Task: estimate the DFT-r2SCAN result for a Ga atom (bonded to 4 O; 2.92 Å from the defect) at interstitial H (charge +1; as a hydroxyl; nearest metals Ga at 2.5 Å, Ga at 2.6 Å, Zn at 2.6 Å, In at 2.7 Å and Ga at 2.9 Å) in underdense amorphous InGaZnO$_{4}$ of density 5.24 g/cm³ (remark: not checked against measurements; a learned potential made the glass; without the cell's charged background, about 0.2 eV higher per unit of positive charge; with the core hole its sign may differ).
Answer: Ga 1s binding energy shift in the initial-state approximation, relative to the Ga mean in the pristine film 0.28 eV and change in the atom's initial-state Ga 1s binding energy on introducing the defect 0.30 eV